DFT results

formula  symmetry  system  functional  remark  result
hydrogen transfer from cyclo[C(CH3)CH2CH2CH2CH2]* to the Sc/Si-terminated ScSi(010) surface (forming cyclo[C(CH3)CH2CH2CH2CH]* + H*, axes c < a < b)  -  -  rev-vdW-DF2  not checked against measurements  Δ_rE for separately adsorbed species 0.23 eV
solid Cd(diglyme)(hfac)2  -  molecular crystal, space group P-1, 4 formula units per primitive cell  PBE0-D4//rev-vdW-DF2  the same calculation in rev-vdW-DF2 missed its lab check on differences between like compounds; melting and decomposition are ignored; this method overstates metal-organics' vapor pressures, on average over tenfold  log10 VP (Pa, 25 °C) 0.4; log10 VP (Pa, 75 °C) 3.2; log10 VP (Pa, 125 °C) 5.3; log10 VP (Pa, 175 °C) 6.9; T_subl at p_sat = 1 Torr 327 K
the reaction HCHO* → HCO* + H* on Mo(110) precovered with 6.2 I per nm²  -  1.12 nm² cell  RPBE//rev-vdW-DF2  not checked against measurements  Δ_rE for separately adsorbed species -0.50 eV
Mo3Si  Pm-3n  interstitial P, under 1 bar of P2, if no compound forms  r²SCAN+rVV10 on rescaled r²SCAN geometries  not checked against measurements  log10 of the phosphorus solubility (atoms per host atom) at 100 °C -63.7; log10 of the phosphorus solubility (atoms per host atom) at 400 °C -37.1; log10 of the phosphorus solubility (atoms per host atom) at 800 °C -24.7
amorphous InGaZnO4 with a surface OH density of 6.9 nm⁻²  -  surface O atom (bonded to Ga, and to W of the adsorbate; 0.2 Å below the adsorbate-free surface's top heavy atom; one of 2 alike) beside the adsorbed product of the step O-H* + O-WF5* → (O)2WF4* + HF (earlier: WF6 binds at O-H and loses F as HF), coverage 0.86 per nm²  r²SCAN on r²SCAN+rVV10 geometries  one small patch, and a learned potential made the glass; the surface is metastable, as it has a lower form; the product may have lower forms  ground-state q_Bader(O) -1.09 e; final-state partial charge on O from Bader analysis, including the charge of the core hole -0.68 e
quartz-type germanium(IV) oxide  -  pair made of a substitutional N impurity at the O site and a substitutional N impurity at the O site, charge +1, C1 symmetry, local vibrational mode: the 5th highest of 5, in a phonon gap  r2SCAN  its lab check passed, but had no case like this  harmonic vibrational wavenumber 351 cm⁻¹; ω_harm (¹⁴N → ¹⁵N at both defect N sites) 343 cm⁻¹
rutile tin(IV) oxide  -  pair made of a substitutional In impurity at the Sn site and a substitutional In impurity at the Sn site, charge -1, spin 1/2, about Cs symmetry  HSE06  -  integrated spin density summed over all In sites -0.01 electrons; integrated spin density summed over all O sites 1.02 electrons; integrated spin density summed over all Sn sites -0.01 electrons
alpha-aluminum(III) oxide  -  substitutional La impurity at the Al site, in its lowest form at each charge  HSEsol  not checked against measurements  lowest eigenvalue of the elastic dipole tensor in charge state 0 (positive for lattice expansion) 17.7 eV; intermediate eigenvalue of the elastic dipole tensor in charge state 0 (positive for lattice expansion) 35.0 eV; maximum eigenvalue of the elastic dipole tensor P_ij for q = 0 (positive = expansive) 35.0 eV
oxygen interstitial near the heterointerface of an amorphous La2O3 film on amorphous SiO2  -  3.2 Å into the amorphous La2O3 from interface 1, bonded to 4 La + 1 O at charge +2, bonded to 4 La at charge -2  HSE06  one site in one model; its depth differs with its charge  net spin moment of the cell at charge -1 1 Bohr magnetons; nearest-neighbour distance of the O atom (O–La), q = -1 2.461 angstrom; q_IAO(O), charge state -1 -0.54 e; Hirshfeld spin moment of the O atom carrying the most spin, charge state -1 0.62 Bohr magnetons
reaction AlH3(N(CH3)3)* → AlH2(N(CH3)3)* + H* on Al/Sc-terminated Al3Sc(111) precovered with 3.4 N(CH3)2 per nm²  -  1.16 nm² cell  rev-vdW-DF2  this method missed its lab check on clean surfaces' barriers; the layer rearranges into a higher form than its reference, and a lower one may exist  E_a,app (from the gas-phase reactant) -0.43 eV
cyclo[C(CH)CCCHCH] adsorbed on Al-terminated Ni2Al3(10-11)  -  -  optB88-vdW//rev-vdW-DF2  the same calculation in rev-vdW-DF2 missed its lab check  formation energy relative to CH4(g) and H2(g) 6.49 eV
SiO2 on (110) silicon  -  interstitial O (charge 0; 0.7 Å into the Si from the interface; nearest its centre are O at 0.0 Å, Si at 1.6 Å and Si at 1.6 Å) in a stack  PBEsol on HSE06 geometries  atoms' shifts narrowly missed their lab check; one small model of the interface  change in initial-state Si 2p binding energy caused by the defect at one atom 3.3 Å from its centre 0.00 eV; change in initial-state O 1s binding energy caused by the defect at one atom 3.4 Å from its centre -0.06 eV; change in initial-state Si 2p binding energy caused by the defect at one atom 3.4 Å from its centre -0.09 eV; change in initial-state O 1s binding energy caused by the defect at one atom 3.5 Å from its centre 0.04 eV; change in initial-state Si 2p binding energy caused by the defect at one atom 3.6 Å from its centre 0.03 eV; initial-state O 1s BE shift due to the defect for the atom with the lower of 2 distinct values 3.8 Å from its center -0.02 eV